First-principles data

r2SCAN+D3(BJ) predicts that a sheet of SnSSe (bilayer, 0° twist, S atop S) (remark: doubtful) has an E_vac − E_VBM of 6.17 eV. r²SCAN predicts that a sheet of CdCl2 (two layers, parallel, Cl over Cl) has an E_vac − E_VBM of 8.34 eV. GGA-PBEsol predicts that a sheet of lead bromide (2L, parallel, top-layer Br over bottom-layer Pb) has an E_vac − E_VBM of 6.93 eV. PBE+D3(BJ) predicts that a sheet of MnBi₂Te₄ (bilayer, 180° twist, Te on top of Te) has an E_vac − E_VBM of 4.53 eV.